Simulation summary

1. Ru-Al compound Ru2Al3 [I4/mmm, tetragonal], O interstitial defect, O at its preferred site, with 3 Al and 1 Ru in its coordination shell: r²SCAN d_min(O-Al) 1.74 angstrom, d_min(O-Ru) 2.04 angstrom, distance from O to the nearest ideal Al lattice site 1.41 angstrom
2. the Al-terminated θ-CuAl2(110) / 14.7 O atoms per nm² / Al2-terminated θ-CuAl2(110) junction, listed from the bottom up, close-packed rows parallel: r²SCAN (remark: an idealized interface; a lower structure may exist) minimum O–Al separation 1.79 angstrom, minimum O–Cu separation 3.04 angstrom
3. Al [Fm-3m, cubic], substitutional-interstitial Mo-O pair (Mo on the Al site), separated by 4.31 Å, 1 host atom adjacent to both, 4 Al around O, 108-site supercell: r²SCAN d_min(O-Al) 1.86 angstrom